Computed values

## S5SeTi2 (Pm, no. 6)
LDA results
remark: doubtful: it includes the strain energy of another functional's geometry
mixing enthalpy with respect to P21/m TiS3 and P21/m TiSe3: 3.938 meV atom⁻¹